Calculated properties

Compound; System; Theory; Remark; Change in enthalpy on reaction, ΔH, at 298 K [eV]
the reaction 5 MoF6(g) + 13 SiH3CH3(g) → Mo5Si3(s) + 10 SiF3CH3(g) + 18 H2(g) + 3 CH4(g); -; CCSD(T) with measured sublimation enthalpies and rev-vdW-DF2's formation energy of the solid; -; -53.10
reaction Co(Me-amd)2(g) + 7/4 SiH(CH3)3(g) → Co(s) + 7/4 Si(CH3)3(N(C(CH3)(NCH3))(CH3))(g) + 1/4 N2(g) + CH4(g); Me-amd: N,N'-dimethylacetamidinate; ωB97M(2) with measured sublimation enthalpies; the same calculation in ωB97M-V missed its lab check; -2.71
reaction of Ni(CH2CHCH2)2 gas with 12 N2O gas to form solid nickel, 6 CO2(g), 5 H2(g) and 12 N2(g); -; CCSD(T) with measured sublimation enthalpies; -; -36.85
the reaction Pt(CH3)3Cp(g) + 73/8 O2(g) → Pt(s) + 8 CO2(g) + 19/4 H2(g) + 9/4 H2O(g); -; ωB97M-V with measured sublimation enthalpies; this method missed its lab check; -39.97
the reaction 13 Al(CH3CH(CH2)CH3)3(g) + 9 Cu(P(CH3)3)Cp(g) → Cu9Al4(s) + 9 Al(CH3CH(CH2)CH3)2Cp(g) + 21 CH3C(CH2)CH3(g) + 9 P(CH3)3(g) + 21/2 H2(g); -; ωB97M(2) with measured sublimation enthalpies and rev-vdW-DF2's formation energy of the solid; the same calculation in ωB97M-V missed its lab check; 10.99
reaction Mo(N(CH3)2)4(g) + 32/13 BH3(g) → Mo(s) + 32/13 BH2N(CH3)2(g) + 8/13 HN(CH3)2(g) + 6/13 N2(g) + 24/13 CH4(g); -; CCSD(T) with measured sublimation enthalpies; -; -7.38
reaction Ni(acac)2(g) + SiH3Cl(g) → NiSi(s) + 2 Hacac(g) + HCl(g); Hacac: acetylacetone (enol), acac: acetylacetonate; ωB97M-V with measured sublimation enthalpies and rev-vdW-DF2's formation energy of the solid; this method missed its lab check; -1.03
reaction Ru(acac)2(CO)2(g) + 10/3 O3(g) → Ru(s) + 4 CO2(g) + 8 CO(g) + 7 H2(g); acac: acetylacetonate; ωB97M(2) with measured sublimation enthalpies; the same calculation in ωB97M-V missed its lab check; -19.48
reaction 3 MoBr4(g) + SiHCl3(g) + 11/2 H2(g) → Mo3Si(s) + 3/2 Br2(g) + 9 HBr(g) + 3 HCl(g); -; CCSD(T) with measured sublimation enthalpies and rev-vdW-DF2's formation energy of the solid; -; 2.08
reaction Co(iPr-amd)2(g) + SiH3CH3(g) → CoSi(s) + 4 CH3CCH(g) + 2 CH3CN(g) + 1/2 C2H4(g) + 8 H2(g) + N2(g); iPr-amd: N,N'-diisopropylacetamidinate; ωB97M-V with measured sublimation enthalpies and rev-vdW-DF2's formation energy of the solid; this method missed its lab check; 10.63
reaction Sc(acac)3(g) + SiCl4(g) → ScSi(s) + 9/2 C2H2(g) + 6 CO(g) + 4 H2(g) + 4 HCl(g); acac: acetylacetonate; ωB97M(2) with measured sublimation enthalpies and rev-vdW-DF2's formation energy of the solid; the same calculation in ωB97M-V missed its lab check; 23.78
reaction Ir(hfac)(CO)2(g) + 5/2 H2(g) + 5 O2(g) → Ir(s) + 7 CO2(g) + 6 HF(g); hfac: hexafluoroacetylacetonate; CCSD(T) with measured sublimation enthalpies; -; -25.70
reaction Rh(MeCp)(chd)(g) + 3 N2H4(g) → Rh(s) + C6H6(g) + 6 HCN(g) + 15/2 H2(g); chd: 1,3-cyclohexadiene; CCSD(T) with measured sublimation enthalpies; -; 3.94
reaction Ti(N(CH3)2)2Cl2(g) + 4 SiH4(g) → TiSi2(s) + 2 CH3NCH2(g) + 2 SiH3Cl(g) + 6 H2(g); -; ωB97M(2) with measured sublimation enthalpies and rev-vdW-DF2's formation energy of the solid; the same calculation in ωB97M-V missed its lab check; 1.94
the reaction AlH3(N(CH3)3)(g) + 1/2 [NiCl2]2(g) → NiAl(s) + N(CH3)3(g) + 1/2 H2(g) + 2 HCl(g); -; ωB97M-V with measured sublimation enthalpies and rev-vdW-DF2's formation energy of the solid; this method missed its lab check; -1.71
reaction 6 [AlH(CH3)2]2(g) + 1/2 [ScCl3]2(g) → Al3Sc(s) + 6 Al(CH3)3(g) + 3 Al(CH3)2Cl(g) + 6 H2(g); -; ωB97M-V with measured sublimation enthalpies and rev-vdW-DF2's formation energy of the solid; this method missed its lab check; 3.28